{"compound": "PbCdAg₂S₂Se₂", "space_group": "Fmm2", "system": "applied [100]–[010] shear of +3.6%", "method": "PBEsol", "lowest optical phonon at the zone centre (negative if imaginary) [cm⁻¹]": 30.84}
{"compound": "AlGaMgO₄", "space_group": "Imma", "method": "PBEsol", "lowest optical phonon at the zone centre (negative if imaginary) [cm⁻¹]": 152.9}